Computed values

According to r2SCAN, interstitial O in amorphous In-Ga-Zn-O with an In:Ga:Zn atomic ratio of 1:1:2 (at a site where it rests at charge 0 as a peroxide ion, with O bonded to Zn at 1.98 Å, In at 2.30 Å, In at 2.33 Å, and O bonded to Zn at 2.05 Å, Zn at 2.30 Å, Fermi level at the conduction band minimum, against ½O2) (remark: a learned potential made the glass; not checked against measurements, and a related check on crystals missed; one site in one model; the holes would rather be in the valence band) has a formation energy at charge 0 of 0.77 eV.

According to RPBE//rev-vdW-DF2, H(ads) on Ru(0001) with an existing CO coverage of 9.8 nm⁻² (lateral cell area: 1.02 nm²) (remark: the same calculation in rev-vdW-DF2 missed its lab check on clean surfaces) has a ΔE$_{form}$, H$_2$(g) reference of -0.28 eV and a change in adsorbate binding energy from the clean surface (positive = weakened, negative = strengthened) of 0.20 eV.

At the r2SCAN+rVV10//rev-vdW-DF2 level, cyclo[CH(SiH)CHCHCHCH]* on Si-terminated NbSi$_2$(10$\bar{1}$2) (remark: the same calculation in rev-vdW-DF2 missed its lab check) shows a formation energy referenced to gas-phase SiH$_4$, CH$_4$ and H$_2$ of 5.19 eV.

At the r2SCAN level, interstitial H near the interface of amorphous SiO$_2$ on amorphous InGaZnO$_4$ (model 2) (on the a-InGaZnO$_4$ side, 0.1 Å from interface 1, bonds: 1 O at charge +1, 1 In and 1 Zn at charge -1, Fermi level at the valence band maximum of a-InGaZnO$_4$, chemical potential from H$_2$ molecules) (remark: one site in one model; not checked against measurements) shows a formation energy of the defect with charge q = +1 of -2.31 eV and a formation energy of the defect with charge q = -1 of 2.32 eV.

At the HISS level, N-vacancy defect near the interface between Si$_4$O$_5$N$_2$ and Si(001) (3.4 Å from interface 1 on the amorphous Si$_4$O$_5$N$_2$ side, bonded to 3 Si atoms, E$_F$ at the valence-band top of Si, relative to molecular N$_2$) (remark: one site in one model; not checked against measurements) shows a formation energy of the defect with charge q = 0 of 3.89 eV and a formation energy of the defect with charge q = -1 of 5.09 eV.

At the r2SCAN+rVV10//rev-vdW-DF2 level, cyclo[C(C)CHCHCHCHCH] adsorbed on Mo(110) (remark: the same calculation in rev-vdW-DF2 missed its lab check) shows an energy of formation from CH$_4$(g) and H$_2$(g) of 6.05 eV.

According to optB88-vdW//rev-vdW-DF2, SiHF adsorbed on the Si-terminated CoSi$_2$(111) surface (remark: the same calculation in rev-vdW-DF2 missed its lab check) has a formation energy referenced to gas-phase HF, SiH$_4$ and H$_2$ of -1.92 eV.

According to optB88-vdW//rev-vdW-DF2, COH(ads) on Rh(111) (remark: the same calculation in rev-vdW-DF2 missed its lab check) has a formation energy referenced to gas-phase CH$_4$, H$_2$O and H$_2$ of 0.89 eV.

At the optB88-vdW//rev-vdW-DF2 level, an atom of hydrogen bound to the Si-terminated (112) face of tetragonal MoSi$_2$ already covered with 9.7 extra silicon atoms per square nanometer (lateral cell area: 1.24 nm²) (remark: the same calculation in rev-vdW-DF2 missed its lab check on clean surfaces; the surface itself rearranges; the layer has a lower arrangement that the search missed) shows a ΔE$_{form}$, H$_2$(g) reference of -0.57 eV and a change in adsorbate binding energy from the clean surface (positive = weakened, negative = strengthened) of -0.03 eV.

According to HISS, fluorine substituting for oxygen in amorphous indium gallium zinc oxide (In:Ga:Zn = 3:2:1) (nearest neighbors of the original O atom: Ga (1.88 Å), Zn (1.98 Å), In (2.36 Å), In (2.58 Å), E$_F$ = E$_C$, vs. ½F$_2$ and ½O$_2$) (remark: a learned potential made the glass; not checked against measurements; one site in one model; includes a lasting rearrangement of the glass) has a formation energy at charge -1 of 0.13 eV.

At the rev-vdW-DF2 level, MoCl$_2$ adsorbed on the Si-terminated Mo$_5$Si$_3$(110) surface (remark: this method missed its lab check) shows a ΔE$_f$ (vs. Mo(s), HCl(g), H$_2$(g)) of -2.46 eV.

At the optB88-vdW//rev-vdW-DF2 level, CF$_2$C(O)CCO(ads) on Cu(111) (remark: the same calculation in rev-vdW-DF2 missed its lab check) shows a formation energy relative to H$_2$O(g), CH$_4$(g), HF(g) and H$_2$(g) of 8.42 eV.